Calculated properties

MgO (Fm-3m), interstitial H next to interstitial H by hybrid DFT (HSE06) -> binding energy E_b for (Hᵢ–Hᵢ)•• from Hᵢ• + Hᵢ• (isolated defects minus complex) -0.34 eV, binding energy E_b for (Hᵢ–Hᵢ)× from Hᵢ′ + Hᵢ• (isolated defects minus complex) 2.39 eV, binding energy E_b for (Hᵢ–Hᵢ)′′ from Hᵢ′ + Hᵢ′ (isolated defects minus complex) -0.04 eV
α-quartz SiO2 (P3221), Al on Si's site next to Hf on Si's site by PBE0 (remark: the host may rearrange around Al_Si–Hf_Si(+1)) -> binding energy E_b for (Al_Si–Hf_Si)• from Al_Si• + Hf_Si× (isolated defects minus complex) 0.06 eV
monoclinic ZrO₂, (Sc_Zr + N_O) complex by DFT (r2SCAN) -> binding energy E_b for (N_O–Sc_Zr)• from N_O•• + Sc_Zr′ (isolated defects minus complex) 0.71 eV, binding energy E_b for (N_O–Sc_Zr)′′ from N_O′ + Sc_Zr′ (isolated defects minus complex) -0.31 eV
wurtzite AlN (P63mc), S on N's site next to Zr on Al's site by hybrid DFT (HSE06) -> binding energy E_b for Fermi level at the valence band maximum (isolated defects minus complex) -0.74 eV, binding energy E_b for Fermi level in the middle of the gap (isolated defects minus complex) -0.74 eV, binding energy E_b for Fermi level at the conduction band minimum (isolated defects minus complex) 1.02 eV, binding energy E_b for neutral pair from neutral constituents (isolated defects minus complex) 1.31 eV
cubic In₂O₃, (Mo_In + Al_In) complex by DFT (r2SCAN) -> binding energy E_b for (Al_In–Mo_In)••• from Al_In× + Mo_In••• (isolated defects minus complex) 0.15 eV, binding energy E_b for (Al_In–Mo_In)•• from Al_In× + Mo_In•• (isolated defects minus complex) 0.08 eV, binding energy E_b for (Al_In–Mo_In)• from Al_In× + Mo_In• (isolated defects minus complex) -0.01 eV
ferroelectric orthorhombic HfO₂, (Sc_Hf + La_Hf) complex by hybrid DFT (HSE06) (remark: the host may rearrange around La_Hf–Sc_Hf(+2); the host may rearrange around La_Hf(+1); the host may rearrange around Sc_Hf(+1)) -> binding energy E_b for (La_Hf–Sc_Hf)•• from La_Hf• + Sc_Hf• (isolated defects minus complex) 0.91 eV
ZB GaAs, (Cu_Ga + B_Ga) complex by hybrid DFT (HSE06) -> binding energy E_b for Fermi level at the valence band maximum (isolated defects minus complex) 0.08 eV, binding energy E_b for Fermi level in the middle of the gap (isolated defects minus complex) 0.04 eV, binding energy E_b for Fermi level at the conduction band minimum (isolated defects minus complex) 0.04 eV, binding energy E_b for neutral pair from neutral constituents (isolated defects minus complex) 0.08 eV
diamond cubic Si, (Siᵢ + S_Si) complex by hybrid DFT (HSE06) (remark: S_Si–Si_i(0) has rearranged away from the named sites) -> binding energy E_b for Fermi level at the valence band maximum (isolated defects minus complex) 1.45 eV, binding energy E_b for Fermi level in the middle of the gap (isolated defects minus complex) 3.71 eV, binding energy E_b for Fermi level at the conduction band minimum (isolated defects minus complex) 4.16 eV, binding energy E_b for neutral pair from neutral constituents (isolated defects minus complex) 4.21 eV
alpha-GaN, (Beᵢ + Mg_Ga) complex by DFT (r2SCAN) -> binding energy E_b for (Mg_Ga–Beᵢ)• from Mg_Ga′ + Beᵢ•• (isolated defects minus complex) 1.24 eV
HfZrO₄ (Pc, No. 7), (Y_Zr + W_Hf) complex, an ordered alloy by DFT (r2SCAN) (remark: some electrons of W_Hf–Y_Zr(-5) may be the host's own; some electrons of W_Hf(-4) may be the host's own) -> binding energy E_b for (W_Hf–Y_Zr)′′′′′ from W_Hf′′′′ + Y_Zr′ (isolated defects minus complex) -0.35 eV
β-Ga₂O₃, (F_O + F_O) complex by hybrid DFT (HSE06) -> binding energy E_b for Fermi level at the host's own trapped hole's level (isolated defects minus complex) -0.26 eV, binding energy E_b for Fermi level in the middle of the gap (isolated defects minus complex) -0.26 eV, binding energy E_b for Fermi level at the conduction band minimum (isolated defects minus complex) -0.26 eV, binding energy E_b for neutral pair from neutral constituents (isolated defects minus complex) -0.26 eV
theta-Al₂O₃, (Vac_O + F_O) complex by DFT (r2SCAN) -> binding energy E_b for (F_O–Vac_O)••• from F_O• + Vac_O•• (isolated defects minus complex) -0.74 eV, binding energy E_b for (F_O–Vac_O)• from F_O• + Vac_O× (isolated defects minus complex) 0.25 eV, binding energy E_b for (F_O–Vac_O)× from F_O× + Vac_O× (isolated defects minus complex) 0.82 eV, binding energy E_b for (F_O–Vac_O)′ from F_O′ + Vac_O× (isolated defects minus complex) 0.78 eV
4H-SiC, (S_C + As_Si) complex by hybrid DFT (HSE06) -> binding energy E_b for Fermi level at the valence band maximum (isolated defects minus complex) -1.51 eV, binding energy E_b for Fermi level in the middle of the gap (isolated defects minus complex) -1.17 eV, binding energy E_b for Fermi level at the conduction band minimum (isolated defects minus complex) 1.03 eV, binding energy E_b for neutral pair from neutral constituents (isolated defects minus complex) 1.03 eV
InGaZnO4 (P2/m), W on In's site next to a vacancy of Zn, an ordered alloy by hybrid DFT (HSE06) -> binding energy E_b for Fermi level at the conduction band minimum (isolated defects minus complex) 1.28 eV
zinc-blende SiGe (F-43m), B on Ge's site next to interstitial F, an ordered alloy by hybrid DFT (HSE06) (remark: B_Ge–F_i(0) can rearrange into a lower defect; B_Ge–F_i can rearrange into a lower defect; F_i(+1) can rearrange into a lower defect; F_i can rearrange into a lower defect) -> binding energy E_b for (B_Ge–Fᵢ)× from B_Ge′ + Fᵢ• (isolated defects minus complex) 0.66 eV
α-CaF₂, (La_Ca + La_Ca) complex by hybrid DFT (HSE06) (remark: the host may rearrange around La_Ca–La_Ca(-1); the host may rearrange around La_Ca(-1)) -> binding energy E_b for (La_Ca–La_Ca)′ from La_Ca′ + La_Ca× (isolated defects minus complex) 1.24 eV
wurtzite ZnO (P63mc), Cu on Zn's site next to F on O's site by PBE0 -> binding energy E_b for (Cu_Zn–F_O)• from Cu_Zn× + F_O• (isolated defects minus complex) 0.34 eV
beta-Si3N4 (P63/m), B on Si's site next to Hf on Si's site by DFT (r2SCAN) (remark: some electrons of B_Si–Hf_Si(-3) may be the host's own; some electrons of Hf_Si(-2) may be the host's own) -> binding energy E_b for (B_Si–Hf_Si)′′′ from B_Si′ + Hf_Si′′ (isolated defects minus complex) -0.44 eV